Simulation summary

## Ru in place of one Si atom 3.1 Å below the Si-terminated PtSi(011) surface, axes b < a < c
rev-vdW-DF2 results
Δz of Ru from the topmost clean-surface atoms (positive outward): -2.60 Å
off-site displacement of Ru: 0.51 Å
r(Ru–nearest Si): 2.43 Å
r(Ru–nearest Pt): 2.73 Å
Bader effective charge of Ru: -0.21 e
maximum displacement of the host atoms: 0.86 Å

## single Ru-for-Zr substitution 4.3 Å under the terminating Si plane of ZrSi2(021), axes c < a < b
rev-vdW-DF2 results
Δz of Ru from the topmost clean-surface atoms (positive outward): -4.52 Å
off-site displacement of Ru: 0.40 Å
r(Ru–nearest Si): 2.54 Å
Bader effective charge of Ru: -0.56 e
maximum displacement of the host atoms: 0.24 Å

## substitutional Ru at the W site 5.1 Å below the Si-terminated (112) surface of tetragonal WSi2
rev-vdW-DF2 results
Δz of Ru from the topmost clean-surface atoms (positive outward): -5.11 Å
off-site displacement of Ru: 0.01 Å
r(Ru–nearest Si): 2.62 Å
r(Ru–nearest W): 3.17 Å
Bader effective charge of Ru: -0.61 e
maximum displacement of the host atoms: 0.12 Å

## substitutional Ru at the Mo site 5.0 Å below the Si-terminated (112) surface of tetragonal MoSi2
rev-vdW-DF2 results
Δz of Ru from the topmost clean-surface atoms (positive outward): -5.04 Å
off-site displacement of Ru: 0.00 Å
r(Ru–nearest Si): 2.60 Å
r(Ru–nearest Mo): 3.16 Å
Bader effective charge of Ru: -0.65 e
maximum displacement of the host atoms: 0.12 Å

## Ru in place of one Si atom in the top plane of the Ru/Si-terminated CsCl-type RuSi(110) surface
rev-vdW-DF2 results
Δz of Ru from the topmost clean-surface atoms (positive outward): 0.07 Å
off-site displacement of Ru: 0.07 Å
r(Ru–nearest Si): 2.63 Å
Ru-to-nearest-Ru distance: 2.65 Å
Bader effective charge of Ru: -0.06 e
maximum displacement of the host atoms: 0.31 Å

## substitutional Ru at the Ti site 1.0 Å below the Si-terminated C54-TiSi2(111) surface, axes a < b < c
rev-vdW-DF2 results
remark: the clean surface is partly reconstructed
Δz of Ru from the topmost clean-surface atoms (positive outward): -1.22 Å
off-site displacement of Ru: 0.26 Å
r(Ru–nearest Si): 2.39 Å
Bader effective charge of Ru: -0.88 e
maximum displacement of the host atoms: 0.19 Å

## single ruthenium atom substituted into the molybdenum lattice 2.1 Å beneath the (110) face
rev-vdW-DF2 results
Δz of Ru from the topmost clean-surface atoms (positive outward): -2.15 Å
off-site displacement of Ru: 0.02 Å
r(Ru–nearest Mo): 2.72 Å
Bader effective charge of Ru: -0.70 e
maximum displacement of the host atoms: 0.08 Å

## single substitutional Ru impurity in the surface plane of Pt(111)
rev-vdW-DF2 results
Δz of Ru from the topmost clean-surface atoms (positive outward): -0.16 Å
off-site displacement of Ru: 0.16 Å
r(Ru–nearest Pt): 2.67 Å
Bader effective charge of Ru: 0.43 e
maximum displacement of the host atoms: 0.04 Å